Calculated properties

Crystal & Space group & Method & ρ_calc [g/cm³] & Decomposition energy ΔEd (compound minus competing phases) [meV atom⁻¹] & Cohesion energy [eV atom⁻¹] & Electronic DOS g(EF) [per eV per atom] \\
\hline
Pt5VTi2 & P4/mmm & r2SCAN & 15.43 & 143 & 6.07 & 0.73 \\